Computed values

Nb on W's site in amorphous W4N, mean over sites by PBEsol on r2SCAN geometries (remark: not checked against measurements; a learned potential made the glass) => substitutional defect formation energy (bulk Nb and bulk W reservoirs) -0.30 eV
β-Si3N4(0001) surface with 6.0 NH2/nm² and 6.0 NH/nm², reaction N-Ta(NH2)(NMe2)3* + NH3 → N-Ta(NH2)2(NMe2)2* + HNMe2 (co-reactant's ligand exchange; following N-H* + Ta(NMe2)5 → N-Ta(NMe2)4* + HNMe2 and then N-Ta(NMe2)4* + NH3 → N-Ta(NH2)(NMe2)3* + HNMe2; the grafted Ta is bonded to one NH of the surface), 1.50 nm² cell by rev-vdW-DF2//r2SCAN+rVV10 (remark: r2SCAN+rVV10 missed its lab check on barriers) => barrier height ΔE‡ referenced to the adsorbed reactant state 0.80 eV, energy of the activated complex with the isolated reactants taken as zero 0.41 eV, activation barrier for the reverse reaction, starting from the adsorbed products 0.34 eV, effective activation barrier E_eff (maximum height of any state above any preceding state, desorption included) 0.80 eV
gas-phase TaI5 + GeH4 ligand-exchange product complex before dissociation into TaHI4 and GeH3I, singlet by ωB97X-D3(BJ) => entropy difference ΔS vs. free reactants (298 K, 1 bar) -137.8 J/(mol K), sum of Hirshfeld atomic charges Σq over the fragment from reactant 1 -0.06 e
dangling bond on a germanium atom with two Ge and one O nearest neighbors, in the vicinity of the SiO2/Ge(001) interface, 0.6 Å into the Ge from interface 1, total charge 0, reaction: Ge• + HCl → Ge-Cl + H by LC-ωPBE (remark: one path at one site in one model; the released atom ends up bonded, not free; an end point may not be fully relaxed; may include a change elsewhere in the stack; the path dips below its start; not checked against measurements) => reaction energy 0.53 eV
N on O's site near the interface of amorphous Al2O3 on amorphous In3GaZn2O8, 5.3 Å into the amorphous Al2O3 from interface 1, at a site bonded to 4 Al by HSE06 (remark: one site in one model) => total spin moment in charge state +1 0.00 μB, N–O bond length, the shortest bond of the N atom, in charge state +1 1.537 angstrom, net atomic charge on the N atom from IAO population analysis, charge state +1 -0.64 e
a single Mg adatom on TiN(111), with a full layer of NH in the places of the next N by RPBE (remark: the same calculation in r2SCAN+rVV10 missed its lab check on barriers; an idealized termination) => adatom migration barrier for hopping in the most favourable direction 0.540 eV
reaction Si2H6* → 2 SiH3* on Ni/Si-terminated NiSi(111) precovered with 1.9 Me-amd per nm², 1.54 nm² cell, Me-amd: N,N'-dimethylacetamidinate by rev-vdW-DF2 (remark: this method missed its lab check on clean surfaces' barriers; the search may have missed a lower arrangement of the layer; the barrier may be far too high, as the top wasn't joined to the reactant; getting through the layer probably has a higher barrier; no saddle, as the path falls straight to the products) => energy of the highest point on the proposed path relative to the gas-phase reactant -0.04 eV
amorphous 5:1:3 indium-gallium-zinc oxide, O atom (bonded to 2 In and 2 Zn; 2.04 Å from the defect) at an O vacancy (charge +2; the missing O was bonded to 2 In and 1 Ga; nearest metals In at 1.4 Å, In at 2.5 Å, Zn at 2.9 Å, Ga at 3.0 Å and Zn at 3.3 Å) by LAK on r2SCAN geometries (remark: such values missed their lab check; a learned potential made the glass; includes a lasting rearrangement of the glass) => oxygen-17 quadrupolar coupling C_Q -1.65 MHz